Computed values

crystal & space group & system & method & remark & result \\
\hline
monoclinic hafnia & P2$_1$/c, No. 14 & interstitial W (W$_\text{i}$), under the most favourable growth conditions for the dopant, Δμ_W = 0 eV relative to the elemental phase & r2SCAN with HSE06 band edges & a lower state may be missing; not checked against measurements & defect formation energy at the valence band maximum (q = +2) -0.42 eV; defect formation energy at the valence band maximum (q = +1) 3.32 eV; defect formation energy at the valence band maximum (q = 0) 7.63 eV \\
(101)-oriented α-cristobalite SiO$_2$ with a single-silanol surface concentration of 4.9 × 10¹⁴ cm⁻² & - & surface O atom (bonded to Si, and to Hf of the adsorbate; 0.4 Å below the adsorbate-free surface's top heavy atom) beside the adsorbed product of the step O-Hf(NEtMe)3* + H → O-Hf(NEtMe)2(NMeCHMe)* + H2 (earlier: Hf(NEtMe)4 binds at O-H and loses NEtMe as HNEtMe), surface coverage 0.61 nm⁻² & r2SCAN ΔSCF on r2SCAN+rVV10 geometries & its lab check passed, but had no case like this; the product may have lower forms & O 1s core-electron binding energy (CEBE) from the adsorbate-free substrate's vacuum level on a scale anchored to one measured line 536.30 eV; O 1s binding energy shift relative to the substrate peak -1.68 eV; initial-state contribution to the O 1s core-level shift relative to the substrate peak -0.94 eV; final-state (screening) contribution to the O 1s binding energy shift from the substrate line -0.74 eV \\
Cl-transfer step from adsorbed SiCl(CH$_3$)$_3$ to the Mo(110) surface, SiCl(CH$_3$)$_3$* → Si(CH$_3$)$_3$* + Cl* & - & - & harmonic transition-state theory on r2SCAN+rVV10//rev-vdW-DF2 & the same calculation in rev-vdW-DF2 missed its lab check on barriers & log10 of the forward rate coefficient in s⁻¹ at 200 °C 8.1; log10 of the forward rate coefficient in s⁻¹ at 300 °C 8.8; log10 of the forward rate coefficient in s⁻¹ at 400 °C 9.3; log₁₀(k_−1/s⁻¹), reverse step, per site with θ = 1 for each reacting adsorbate, T = 300 °C -5.7; log10 of the reactive sticking probability at 300 °C -0.6 \\
amorphous Ta$_2$O$_5$ surface bearing 4.7 OH groups per nm² & - & tricarbonyl(trimethylenemethane)ruthenium adsorbed on a full inhibitor layer of acetylacetone (enol) (bound by Hacac + OH* → C5H7O2* + H2O; 3.1 per nm²), lateral cell area 1.27 nm², under 10 Pa of gas & transition-state theory on r2SCAN+rVV10 & not checked against measurements; one patch of a glass that a learned potential made; the slab has a lower form; with estimated vibrations & log10 θ$_{eq}$ of the intact molecule at 250 °C, neglecting reactions -7.5 \\
reaction WOF4(g) + 5 SiH3N(CH3)2(g) → WSi2(s) + 5 CH3NCH2(g) + 2 SiF2(g) + SiO(g) + 10 H2(g) & - & - & ωB97M(2) with measured sublimation enthalpies and rev-vdW-DF2's formation energy of the solid & the same calculation in ωB97M-V missed its lab check & enthalpy change of the reaction at 298 K 6.63 eV \\
Si–H oxidation in SiH$_2$(GeH$_3$)–H (SiGe cluster model) by H$_2$O$_2$(aq) & - & reactants plus 3 explicit H2O, etchant conc. 1 M, multistep oxidative route & ωB97M-V/SMD//B3LYP-D4 & this method missed its lab check & ΔG‡ at 25 °C (maximum rise in G from the reactants or any prior minimum) 140.3 kJ/mol; log10 of the reaction rate per bond in 1/s from the Eyring equation at 25 °C with 1 M etchant -11.8; log_10 of the per-bond second-order Eyring rate constant (M⁻¹ s⁻¹) at 25 °C in the dilute limit -11.8 \\
I⁻ formation from gaseous InCl$_2$I by electron-induced ion-pair dissociation, leaving InCl$_2$⁺ & - & - & B2GP-PLYP-D3(BJ)//ωB97X-D3(BJ) & not checked against measurements & thermochemical reaction threshold ΔE(0 K) 7.86 eV \\
trimethyl(pyrrolidino)silane adsorbed on amorphous Si2N2O with 1.7 NH2, 3.4 OH and 3.4 NH per nm² & - & intact molecule, surface coverage 0.85 nm^-2 & rev-vdW-DF2//r2SCAN+rVV10 & not checked against measurements; one small patch, and a learned potential made the glass; the surface is metastable, as it has a lower form & energy of adsorption, negative when adsorption is favorable -0.86 eV \\
TiP-type zirconium monoarsenide & P6$_3$/mmc, No. 194 & crystal structure from r2SCAN & r2SCAN & - & G/A (ballistic) across (0001) 0.219 ×10¹⁵ S/m²; G/A (ballistic) across (10$\bar{1}$0) 0.300 ×10¹⁵ S/m²; G/A (ballistic) across (11$\bar{2}$0) 0.306 ×10¹⁵ S/m²; G/A (ballistic) across (10$\bar{1}$1) 0.296 ×10¹⁵ S/m² \\
Cu5As2 & Ibam & r2SCAN structure, axes c < a < b & r2SCAN+SOC & - & ρλ along the a axis at constant λ 13.2 ×10⁻¹⁶ Ω m²; resistivity–mean free path product for transport along b, constant-λ approximation 14.4 ×10⁻¹⁶ Ω m²; ρλ along the c axis at constant λ 14.6 ×10⁻¹⁶ Ω m²; resistivity-mean free path product ρλ in the constant-λ approximation (from the orientationally averaged conductivity) 14.1 ×10⁻¹⁶ Ω m² \\
gaseous TaCl4(OAc)⁺ & - & doublet, cation of: (acetato)tetrachlorotantalum & ωB97X-D3(BJ) & - & length of the shortest bond between central Ta and ligand Cl 2.227 angstrom; longest Ta(center)–Cl(ligand) distance 2.467 angstrom; length of the shortest bond between central Ta and ligand O 2.025 angstrom; longest Ta(center)–O(ligand) distance 2.136 angstrom; θ$_{min}$(Cl–Ta–Cl) 64 °; widest Cl–Ta–Cl angle 157 ° \\
surface-bound SiH on the (111) facet of iridium & - & surface cell area 1.03 nm² & rev-vdW-DF2 & - & mean energy of formation per adsorbate from SiH$_4$(g) and H$_2$(g) at 12.6 per nm² -1.35 eV; mean energy of formation per adsorbate from SiH$_4$(g) and H$_2$(g) at 15.5 per nm² -0.81 eV \\
lone Ta adatom on a suspended 1H-MoS$_2$ sheet, one layer thick, with a 21.8° tilt boundary of pentagons and heptagons with Mo-Mo bonds & - & at its most stable site & r2SCAN+rVV10 & - & atom–sheet distance, measured from the sheet's mid-plane 0.00 angstrom; atoms-in-molecules (AIM) charge on Ta 1.51 e; atomic moment of tantalum by Hirshfeld analysis 0.01 μ_B; total spin moment M$_{tot}$ 1 μ_B; minimum Ta–S distance 2.50 angstrom; minimum Ta–Mo distance 2.57 angstrom \\
bare Cu2O(111) & - & ordered monolayer of the phosphonic acid C12H11O3P (R-PO(OH)2 → RPO3H* + H*, R = biphenyl-4-yl, H* on a surface anion) & rev-vdW-DF2 & not checked against measurements; a non-stoichiometric surface may be more stable; a small difference, which magnifies errors; at one density or more, not every molecule is bonded to the surface; at one density or more, protons moved, so the layer isn't quite the equation's product; at one density or more, includes a rearrangement of the surface & reaction energy ΔE$_r$ per molecule inserted into the monolayer (from 3.23 to 4.84 molecules/nm², negative if downhill) -2.0 eV \\
amorphous ternary oxide containing indium and gallium in a mole ratio of 3 to 1 & - & In atom (with a share of the trapped electrons; neighbours O at 2.10, 2.12, 2.21, 2.30 and 2.40 Å; nearest metal In at 2.80 Å; 2.69 Å from the defect) at interstitial H (charge -1; as a hydroxyl; nearest metals In at 2.7 Å, In at 2.7 Å, In at 2.7 Å, In at 2.8 Å and In at 2.9 Å) & r2SCAN & a learned potential made the glass; it may ionize in a larger cell; metals trap two of the electrons, and in HSE06 such forms are almost never as stable as charge +1 & change in s-orbital occupation in the atomic sphere relative to the same atom in the defect-free structure 0.06 \\
TaSi$_2$ (tantalum disilicide) & P6$_2$22, No. 180 & Zn dopant on a Ta site (Zn$_\text{Ta}$) & r2SCAN & not checked against measurements & Zn impurity formation energy, referenced to bulk Zn and bulk Ta 3.88 eV \\
rutile TiO2 & P42/mnm & vacancy of O next to interstitial H, charge +1, C2v symmetry & RPBE at r2SCAN's lattice & the perfect host has unstable modes in r2SCAN; the H fills the vacancy & mean H–Ti distance over 3 neighbors of the defect H atom in a 78-site cell with one k-point 2.085 angstrom \\
hydrogen-passivated Si(111) surface with one H per outermost Si atom & - & C atom (in C5H9O2; bonded to 3 H and C; one of 2 alike) of reacted acetylacetone (enol) (turned into C5H9O2 (with H from the slab, on Si)), surface coverage 0.87 nm⁻² & r2SCAN ΔSCF on r2SCAN+rVV10 geometries & not checked against measurements; other products may be lower & C 1s core-level shift with respect to C bound to 3 H and one C in gas-phase acetylacetone, 1.50 Å from its non-hydrogen neighbour -1.51 eV; initial-state part of the C 1s shift (relative to C bonded to 3 H and C in gaseous Hacac, 1.50 Å from its heavy neighbour) -0.10 eV; final-state (screening) part of the C 1s shift (relative to C bonded to 3 H and C in gaseous Hacac, 1.50 Å from its heavy neighbour) -1.41 eV \\
gas-phase reaction MoCl4(NMe2) → MoCl3(NMe2) + Cl & - & - & CCSD(T)//PBE0-D3(BJ) & - & BDE_298 225.5 kJ/mol \\
aqueous equilibrium [TaO(OH)4(H2O)]⁻ + C2H5NO2 ⇌ [TaO(C2H4NO2)(OH)3]⁻ + 2 H2O & - & ligand, in any protonation state: glycinate & r2SCAN-D4/SMD//B3LYP-D4 with 12 explicit outer waters & not checked against measurements, and ωB97M-V/SMD's mean absolute error on binding constants is 1.8 log units & logarithmic equilibrium constant log K at 25 °C 3.2 \\
underdense amorphous InGaZnO$_4$ of density 5.53 g/cm³ & - & O atom (neighbours Ga at 1.83 Å (which has 4 O), Ga at 1.92 Å (4 O), In at 2.06 Å (5 O); 1.38 Å from the defect) at an O vacancy (charge +2; the missing O was bonded to 1 In, 2 Ga and 1 Zn; nearest metals Ga at 2.1 Å, Ga at 2.2 Å, In at 2.5 Å, Zn at 2.8 Å and Ga at 3.7 Å), broadening of 1 eV, energy axis shifted so the ZnO peak matches experiment & r2SCAN with a full core hole & such values missed their lab check; a learned potential made the glass & O K-edge absorption onset at a cross section of 0.25 Mb 532.26 eV; center of gravity of the O K-edge absorption from 528 to 548 eV 539.15 eV; oxygen K-edge absorption peak energy (1st of 5 peaks) 533.9 eV; O K-edge NEXAFS peak energy (2nd peak out of 5) 536.7 eV; energy position of peak 3 of 5 in the O K-edge absorption spectrum 538.6 eV; O K-edge NEXAFS peak position (4th of 5) 544.1 eV \\
electron-attachment-induced fragmentation of vapor-phase Ta(O)H$_2$ into TaH$_2$⁻ and neutral O & - & - & B2GP-PLYP-D3(BJ)//ωB97X-D3(BJ) & not checked against measurements; a ground state's spin is unsure; spin-contaminated & thermochemical reaction threshold ΔE(0 K) 7.90 eV \\
one Zn atom on a perfect, vacancy-free 1H-WS$_2$ ML sheet (freestanding) & - & - & r2SCAN+rVV10 & not checked against measurements & ΔE‡ for passage through the sheet, relative to the landing site 6.22 eV \\
C interstitial in a metal–insulator–metal stack of amorphous Al$_2$O$_3$ with Mo(110) electrodes & - & d = 1.3 Å from the electrode's outermost plane, interface 1, 8.9×10¹³ cm^-2 & PBEsol & one site in one model; includes a wider rearrangement of the stack; not checked against measurements & formation energy at the electrode's Fermi level (against graphite) -0.01 eV \\
D024 Ni$_3$Ti & - & crystal structure from r2SCAN & HSE06 + Boltzmann transport with a constant mean free path & not checked against measurements & three-axis average of the transverse orbital MR at a field-mean free path product of 100 T nm 0.64 %; three-axis average of the transverse orbital MR at a field-mean free path product of 1000 T nm 35 %; three-axis-averaged longitudinal orbital magnetoresistance at Bλ = 100 T·nm 0.086 %; three-axis-averaged longitudinal orbital magnetoresistance at Bλ = 1000 T·nm 2.4 % \\
SiHCH$_3$(ads) on hex. MoSi$_2$(10$\bar{1}$1) (Si-term.) & - & - & rev-vdW-DF2 & - & adsorbate net charge from Bader charge analysis -0.08 e; ΔΦ upon adsorption (1 adsorbate per 1.07 nm²) -0.49 eV; highest harmonic vibrational frequency of the adsorbate 3034 cm⁻¹ \\
hydroxyl-covered (0001) face of alpha-Al$_2$O$_3$ bearing 15.3 bridged OH groups per square nanometre & - & C atom (bonded to 3 H and In; one of 3 alike) of intact adsorbed InMe3, surface coverage 0.73 nm⁻² & HSE06 ΔSCF on r2SCAN+rVV10 geometries & its lab check passed, but had no case like this & C 1s core-electron binding energy (CEBE) from the adsorbate-free substrate's vacuum level on a scale anchored to one measured line 287.95 eV \\
ionizing electron–AuCl(C$_2$H$_4$) collision producing AuCl + C$_2$H$_4$⁺ + 2e in the gas phase & - & - & CCSD(T)//ωB97X-D3(BJ) & not checked against measurements & thermochemical reaction threshold ΔE(0 K) 12.54 eV \\
Hf(N(CH3)2)4 adsorbed on Hf/N-terminated HfN(100) & - & - & rev-vdW-DF2 & the program warned about an electronic state & shortest interfacial Hf–N bond, adsorbate Hf to surface N 2.38 angstrom; nearest-neighbor distance from adsorbate Hf to surface Hf 3.10 angstrom; shortest interfacial N–Hf bond, adsorbate N to surface Hf 2.33 angstrom; maximum Hf-N bond length within the adsorbate 2.26 angstrom; maximum C-N bond length within the adsorbate 1.48 angstrom \\
hexagonal close-packed zinc & - & - & RPBE & - & relative change in optimized cell volume vs. vdW-DF2-B86R (rev-vdW-DF2) 6.0 % \\
Al/Sc-terminated Al$_3$Sc(111) with one outermost Al atom replaced by N & - & nitrogen relaxes away from the ideal site & rev-vdW-DF2 & - & Δz of N from the topmost clean-surface atoms (positive outward) -1.41 angstrom; N displacement from the ideal lattice site 2.30 angstrom; N–Al NN distance 1.96 angstrom; N–Sc NN distance 2.07 angstrom; QTAIM charge of N -2.30 e; max. host atom displacement 0.16 angstrom \\
splitting of chemisorbed SiH$_3$N(CH$_3$)$_2$ into adsorbed SiH$_2$N(CH$_3$)$_2$ and a hydrogen adatom on Si-terminated C54-type TiSi$_2$(111) & - & - & harmonic transition-state theory on r2SCAN+rVV10//rev-vdW-DF2 & the same calculation in rev-vdW-DF2 missed its lab check on barriers & log10 of the forward rate coefficient in s⁻¹ at 200 °C 13.0; log10 of the forward rate coefficient in s⁻¹ at 300 °C 13.0; log10 of the forward rate coefficient in s⁻¹ at 400 °C 13.1; log₁₀(k_−1/s⁻¹), reverse step, per site with θ = 1 for each reacting adsorbate, T = 300 °C 9.2; log10 of the reactive sticking probability at 300 °C 0.0 \\